Calculated properties

Q: What does DFT (r2SCAN) give for Cr2MnTa [#216] (biaxial ε_∥ = +2.4%, (111) plane)?
A: The lowest optical phonon at the zone centre (negative if imaginary) is 213.4 cm⁻¹.

Task: estimate the hybrid DFT (HSE06) result for double perovskite Ba2O6WZn (biaxial ε_∥ = +2.4%, (110) plane).
Answer: calculated band gap 4.47 eV